Simulation summary

1. otherwise hydrogen-terminated 4H-SiC(000-1) surface with steps one bilayer high, reaction H2(g) + Cl* → H* + HCl(g) (exchange with a surface group; the two bonds swap partners) at a surface Si atom at a step's edge, with an H-terminated Si neighbour, 2.62 nm² supercell: r2SCAN+rVV10 ZPE(TS) − ZPE(adsorbed state) 0.02 eV, zero-point vibrational energy (ZPVE) correction to the TS energy, relative to the separated reactants 0.09 eV, zero-point energy correction to the adsorption energy before reaction 0.06 eV, zero-point vibrational contribution to the energy of reaction, from isolated reactants to isolated products 0.10 eV
2. the aqueous cleavage of the Si-Cl bond of Si(SiH3)3-Cl (a cluster model of silicon after a halogen's etch) by F⁻, 3 further explicit waters, etchant at 1 mol/L, associative path: ωB97M-V/SMD//B3LYP-D4 (remark: this method missed its lab check; rough, as its top isn't a saddle) in vacuo electronic energy contribution to the free energy of activation at 25 °C 131.8 kJ/mol, implicit solvation contribution to the free energy barrier at 25 °C -77.2 kJ/mol, zero-point energy contribution to the Gibbs free energy of activation at 25 °C -4.3 kJ/mol, thermal contribution to the activation enthalpy (excluding zero-point energy) at 25 °C 1.2 kJ/mol, entropic component of the activation free energy (−TΔS, 25 °C) -5.2 kJ/mol